Within r²SCANh, RaAlGeH (space group P3m1) is found to have a computed smallest valence-to-conduction band separation at the same k-point of 1.72 eV and a ρ of 5.94 g/cc.

Within r²SCAN, orthorhombic Ca2GeO4 (space group Cmce, No. 64) is found to have a ρ of 4.42 g/cc, an energy relative to competing phases of 95 meV per atom and a cohesive energy of 5.48 eV atom⁻¹. In the lab, Ca2GeO4 (α) shows a density of 3.62 g/cm³.

Within HSE06, Na2HfO3 (space group C2/m) is found to have a V/N of 12.3 Å3/atom.

Na2CrMoO4 (space group R-3m) was studied in r²SCAN+U, where its formation energy per atom equals -2.11 eV atom⁻¹.

rhombohedral intermetallic Sr2Cu8Ga9 (space group R-3m, No. 166) was studied in r²SCAN, where its V/N equals 16.0 Å3/atom.

trigonal barium calcium aluminum silicide Ba2CaAl3Si3 (space group P-31m, No. 162) was studied in r²SCAN, where its ρ equals 3.39 g/cc, its energy relative to competing phases equals 21 meV per atom, its cohesive energy equals 3.88 eV atom⁻¹ and its total DOS at the Fermi energy equals 0.46 per eV per atom.

scheelite-type BaMoO4 (space group I4_1/a, No. 88) was studied in TASK, where its computed difference between the minimum direct gap and the fundamental gap with the TASK functional equals 0.00 eV.

KRhZn4 (space group P4/mmm) was studied in r²SCAN, where its net spin moment equals 0.00 Bohr magnetons per atom.

tetragonal mercury beryllium chromium fluoride HgBeCrF4 (space group P4_2/mmc, No. 131) was studied in r²SCAN+rVV10, where its ρ equals 4.39 g/cc, its energy relative to competing phases equals 128 meV per atom and its cohesive energy equals 4.28 eV atom⁻¹.

Within r²SCAN, monoclinic lithium silver aluminum sulfide LiAgAl2S4 (space group Pc, No. 7) is found to have a V/N of 20.6 Å3/atom.

Within r²SCAN, triclinic copper molybdenum oxide Cu3MoO6 (space group P1, No. 1) is found to have a formation energy per atom of -1.20 eV atom⁻¹.

trigonal YBiOSe2 (space group P-3m1, No. 164) was studied in r²SCAN+rVV10, where its ρ equals 6.79 g/cc, its energy relative to competing phases equals 46 meV per atom and its cohesive energy equals 4.94 eV atom⁻¹.

tetragonal Li2SrGeS4 (space group I-42m, No. 121) was studied in HSE06, where its computed electronic band gap equals 3.24 eV. In experiments on it, the band gap is 3.75 eV (tetragonal).

Within r²SCAN+rVV10, trigonal Gd2BrCl3 (space group P-3m1, No. 164) is found to have a ρ of 5.16 g/cc, an energy relative to competing phases of -7 meV per atom and a cohesive energy of 4.64 eV atom⁻¹.

Within r²SCAN linear response, orthorhombic silver iron selenide AgFeSe2 (space group Pna2_1, No. 33) (transition: Néel) is found to have a Weiss constant θ from linear-response Jij of -1217 K, a spin-wave bandwidth (linear response) of 167 meV and a linear-response magnon speed of 66.2 km/s.

BaMnFeAs2 (space group Cccm) was studied in r²SCAN, where its ρ equals 5.86 g/cc, its cohesive energy equals 3.94 eV atom⁻¹ and its total DOS at the Fermi energy equals 0.052 per eV per atom.

KCu3O4 (space group P4/mmm) was studied in r²SCAN+rVV10, where its maximum local magnetic moment equals 0.53 μ_B, its volume magnetization μ0M equals 0.00 T and its lowest energy among non-FM spin configurations, referenced to FM equals -99 meV per magnetic atom.

Within r²SCAN+rVV10, hexagonal intermetallic Ba3Ca3GaBi2 (space group P-62m, No. 189) is found to have a maximum local magnetic moment of 0.07 μ_B, a volume magnetization μ0M of 0.03 T, a modulus of the electron spin polarization P(EF) of 94 % and a lowest energy among non-FM spin configurations, referenced to FM of 21 meV per magnetic atom.

Within r²SCAN+rVV10, Sr2CaBr6 (space group P21/c) is found to have a ρ of 4.02 g/cc, an energy relative to competing phases of 15 meV per atom and a cohesive energy of 4.02 eV atom⁻¹.

Within r²SCAN+U, monoclinic cobalt chromium fluoride CoCrF5 (space group C2/c, No. 15) is found to have a net spin moment of 0.00 Bohr magnetons per atom.

Within r²SCAN, monoclinic BaP6Te (space group P2_1/m, No. 11) is found to have a net spin moment of 0.00 Bohr magnetons per atom.

Gd4Mg2Ni2Ag (space group Cmmm) was studied in r²SCAN, where its maximum local magnetic moment equals 7.20 μ_B, its volume magnetization μ0M equals 1.63 T, its modulus of the electron spin polarization P(EF) equals 17 % and its lowest energy among non-FM spin configurations, referenced to FM equals 0.1 meV per magnetic atom.

tetragonal calcium manganese antimonide Ca2MnSb2 (space group P4_2/mcm, No. 132) was studied in r²SCAN, where its maximum local magnetic moment equals 4.00 μ_B, its volume magnetization μ0M equals 0.00 T and its lowest energy among non-FM spin configurations, referenced to FM equals -221 meV per magnetic atom.

monoclinic palladium bromide PdBr4 (space group P2/c, No. 13) was studied in rev-vdW-DF2, where its computed electronic band gap equals 0.33 eV.